first-order saddle point on the gas-phase ligand-exchange pathway from Ni(CH2CHCH2)2 + AlCl3 to Ni(CH2CHCH2)Cl + Al(CH2CHCH2)Cl2, reaction step 1 of 2 on the singlet potential energy surface
functional: ωB97X-D3(BJ)
imaginary-mode wavenumber (magnitude): 82 cm-1
length of the additional Ni-Al bond between the two reactants: 2.49 Å
order of the additional nickel-aluminum bond between the two reacting species from Mayer analysis: 0.23
overall charge on the first reactant's atoms by Hirshfeld (stockholder) partitioning: 0.23 e